rev-vdW-DF2 predicts that Mo3Te2Se4 (Cm) has a theoretical bandgap of 0.74 eV.
DFT (LDA) gives the W-Ni compound WNi₂ (P6/mmm) a DOS near E_F (about ±0.2 eV) of 0.764 states/eV per atom and an average band velocity magnitude at E_F of 4.365 10⁵ m/s.
r2SCAN+D4 predicts that Cs₂Rb₂OAt₂ (I4/mmm) has a CBM effective mass of 0.31 m0.
DFT-HSE06 gives the point defect Hg_In (site 2 of 3) in In₅AlP₆ (indium aluminum phosphide) (Pmm2) (1 out of 10) (remark: doubtful: it includes the strain energy of another functional's geometry) a substitution energy of 1.91 eV.
DFT (LDA) predicts that a neutral Si vacancy (next to 4 Ni and 6 Si) in TiNiSi4 (C2/m) (36-atom cell) has a DOS near E_F (about ±0.4 eV) of 0.362 states/eV per atom.
DFT-PBEsol gives the neutral point defect Pt_Ge (site 2 of 3) in MgY₂Pt₃Ge₄ (magnesium yttrium platinum germanide) (P-4m2) (30 atoms/cell) a DOS near E_F (about ±0.4 eV) of 0.437 states/eV per atom.
PET-OMAD-S (machine-learned potential) predicts that the Sr-Rh-Zn-In compound SrRhZnIn (R3m) has a Voigt–Reuss–Hill shear modulus of 18.43 GPa, a Young's modulus (Voigt–Reuss–Hill average) of 49.35 GPa, a C11 of 92.43 GPa, a C12 of 54.48 GPa, a C13 of 31.63 GPa and a C33 of 60.11 GPa.
DFT (LDA) predicts that the neutral point defect v_Ir (site 1 of 2) in LiIr₂AgO₆ (lithium iridium silver oxide) (R3) (40-atom cell, chemical potentials of the pure elements) (remark: doubtful: it includes the strain energy of another functional's geometry) has a formation enthalpy of 2.72 eV.
DFT (LDA) gives ordered MgMo₀.₅W₀.₅N₂ (C2/m) (remark: doubtful: it includes the strain energy of another functional's geometry) an energy of mixing ΔE_mix (reference states: MgMoN₂ and MgWN₂, both in space group P63/mmc) of -3.410 meV/atom.
SOGGA11 predicts that a neutral W vacancy in NbVW (Imma) (36-atom cell) has a DOS near E_F (about ±0.4 eV) of 0.810 states/eV per atom.
DFT-PBEsol predicts that Pt₂AsN₃ (P2₁) has a DOS near E_F (about ±0.4 eV) of 0.174 states/eV per atom.
DFT (LDA) predicts that the point defect P_Te (3-fold site) in Sn₂Te₃ (tin telluride) (R-3m) (1 out of 21) (remark: doubtful: it includes the strain energy of another functional's geometry) has a substitution energy of 0.88 eV.